Simulation summary

According to Boltzmann equation in r2SCAN+rVV10, Ga1 Ho3 Te2 (#12) (temperature: 300) (remark: without scattering by electrons; metallic, and in good metals electrons carry most of the heat; the lattice part leaves out scattering by electrons, so may be too high) has a r2SCAN BTE lattice thermal conductivity at room temperature, averaged over x, y and z of 9.45 W m-1 K-1, a smallest principal value of the lattice thermal conductivity tensor at room temperature from r²SCAN with van der Waals interactions of 8.78 W m-1 K-1 and a r2SCAN+rVV10 anisotropy ratio (max/min) of the lattice thermal conductivity at room temperature of 1.17.